Calculations on Ni6ZrSi6 (space group P6/mmm) with MACE-MPA-0 (machine-learned potential) yield a lowest optical phonon at the zone centre (negative if imaginary) of -51.07 cm⁻¹.

Calculations on ordered AlP0.5As0.5 (space group R3m) with WC yield a lowest optical phonon at the zone centre (negative if imaginary) of 85.85 cm⁻¹.

With GGA-PBEsol, we obtain for tetragonal WSi2 (space group I4/mmm) (-1.2% uniaxial strain along [110]) a lowest optical phonon at the zone centre (negative if imaginary) of 258.1 cm⁻¹.

Calculations on NbHf2TiSi4 (space group Pmmm) with PET-OMat-S (machine-learned potential) yield a lowest optical phonon at the zone centre (negative if imaginary) of -30.82 cm⁻¹.

With GGA-PBE, we obtain for IrCo3Si4 (space group R3) (-1% uniaxial strain along [0001]) a lowest optical phonon at the zone centre (negative if imaginary) of 138.7 cm⁻¹.

With GGA-PBE, we obtain for cubic HfSrO3 (space group Pm-3m) (remark: doubtful) a lowest optical phonon at the zone centre (negative if imaginary) of -31.40 cm⁻¹.

With MACE-MPA-0 (machine-learned potential), we obtain for cubic perovskite SnPbO3 (space group Pm-3m) a lowest optical phonon at the zone centre (negative if imaginary) of -113.0 cm⁻¹.

Calculations on cubic ZnSe (under biaxial strain of -1.5% in the (110) plane) with GGA-PBEsol yield a lowest optical phonon at the zone centre (negative if imaginary) of 214.2 cm⁻¹.

With SevenNet-l3i5 (machine-learned potential), we obtain for LiKTe (space group P4/nmm) (under biaxial strain of -1% in the (001) plane) a lowest optical phonon at the zone centre (negative if imaginary) of 59.21 cm⁻¹.

With SevenNet-l3i5 (machine-learned potential), we obtain for BiCuTi (space group P6_3/mmc) (remark: doubtful: it relaxed to a cell whose proportions differ from the given one's by over 8%) a lowest optical phonon at the zone centre (negative if imaginary) of -53.14 cm⁻¹.

Calculations on AlLu3O6 (space group Pm) with SevenNet-l3i5 (machine-learned potential) yield a lowest optical phonon at the zone centre (negative if imaginary) of -215.6 cm⁻¹.

Calculations on TiSiC2 (space group Cm) with GGA-PBE yield a lowest optical phonon at the zone centre (negative if imaginary) of 64.41 cm⁻¹.

Calculations on ZrMgLi2O4 (space group I-4m2) (uniaxial strain ∥ [001]: +1.6%) with rigid-ion Morse (force field) yield a lowest optical phonon at the zone centre (negative if imaginary) of -150.9 cm⁻¹.

Calculations on TiSi (space group Cmmm) with GGA-PBE yield a lowest optical phonon at the zone centre (negative if imaginary) of 132.0 cm⁻¹.

With r²SCAN, we obtain for ordered GaP0.25As0.75 (space group Amm2) (under biaxial strain of +1.5% in the (001) plane) a lowest optical phonon at the zone centre (negative if imaginary) of 67.38 cm⁻¹.

With SevenNet-l3i5 (machine-learned potential), we obtain for RuSrSe3 (space group Pm-3m) a lowest optical phonon at the zone centre (negative if imaginary) of -126.4 cm⁻¹.

With rigid-ion Morse (force field), we obtain for 1T-MnLi2O2 a lowest optical phonon at the zone centre (negative if imaginary) of 213.5 cm⁻¹.

Calculations on PbSi5N8 (space group Pm) with PET-OMAD-S (machine-learned potential) yield a lowest optical phonon at the zone centre (negative if imaginary) of 71.82 cm⁻¹.

Calculations on Cr3VC4 (space group Pmmm) with PET-OMat-S (machine-learned potential) yield a lowest optical phonon at the zone centre (negative if imaginary) of 103.1 cm⁻¹.

With GGA-PBEsol, we obtain for HfW (space group Pm-3m) (+2.4% biaxial strain in the (110) plane, other dimensions held) a lowest optical phonon at the zone centre (negative if imaginary) of 142.9 cm⁻¹.

With Stillinger-Weber (force field), we obtain for HgZnSe2 (space group R3m) (+2% biaxial strain in the (0001) plane, other dimensions held) a lowest optical phonon at the zone centre (negative if imaginary) of 56.63 cm⁻¹.

Calculations on Zr10Ge7 (space group P-31m) with PET-OMat-S (machine-learned potential) yield a lowest optical phonon at the zone centre (negative if imaginary) of 85.33 cm⁻¹.

With MACE-MPA-0 (machine-learned potential), we obtain for ordered In0.75Ga0.25P (space group Amm2) (+3.38% shear deformation between [100] and [010]) a lowest optical phonon at the zone centre (negative if imaginary) of 58.06 cm⁻¹.

Calculations on NiF2 (space group P4_2/mnm) (at the lattice parameters of VF2) with GGA-PBE yield a lowest optical phonon at the zone centre (negative if imaginary) of 103.2 cm⁻¹.